The (001) surface of Fe5Co6Si in Immm (11.8 Å film) was studied in HSE12s, where its work function Φ equals 4.91 eV.